First-principles data

1. 4H-silicon carbide, Cd_Si center (site 2 of 2), 1 out of 16: GGA-PBEsol (remark: doubtful: the moment doesn't fit the electron count, so bands are partly filled on this k-mesh) total spin moment per cell 0.623 Bohr magnetons, maximum site-projected spin moment 0.073 Bohr magnetons
2. BaInCrF6 (barium indium chromium fluoride) (space group P3m1), Hg_In center, 1 out of 6: r2SCAN meta-GGA (remark: doubtful: the cells may be in different spin or electronic states, so their differences needn't come from the stated change) total spin moment per cell 17 Bohr magnetons